Simulation summary

Crystal; Space group; Functional; Remark; Average electron effective mass [mₑ]
Sr3CdS4; Pm-3m; r²SCAN+D4+SOC; -; 0.11
RbIBr2; R-3m; r²SCAN; -; 0.90
BaBiAsO6; P312; MS-PBEl; -; 0.50
BaRhSbO6; P312; HISS; doubtful; 2.80